Computed values

Compound	System	Theory	Remark	Result
AlN(0001), with NH2 on three in four of the top Al atoms and NH3 on the rest	surface N atom (bonded to 2 H and Al, and to Ga of the adsorbate; accepting 2 H bonds from N, donating 2 H bonds to N; 0.1 Å above the adsorbate-free surface's top heavy atom) beside intact adsorbed GaMe3, coverage 1.00 per nm²	r²SCAN ΔSCF on r²SCAN+rVV10 geometries	its lab check passed, but had no case like this; the slab has an unscreened polarization field	final-state (screening) part of the N 1s shift (relative to the substrate's own line) 0.53 eV
Si$_3$N$_4$ on polar GaN surfaces	N atom (bonded to 3 Si at 1.64 to 1.80 Å; 2.9 Å from the defect's centre; 4.3 Å into the amorphous Si3N4 from the interface at the Ga face (0001) of GaN) at an N vacancy (charge +1; 5.1 Å into the amorphous Si3N4 from the interface at the Ga face (0001) of GaN) in a stack	PBEsol ΔSCF on HSE06 geometries	atoms' shifts narrowly missed their lab check; one small model of the interface; includes a wider rearrangement of the stack; atoms move off their sites	final-state (screening) part of the N 1s shift (relative to the same atom without the defect) -0.19 eV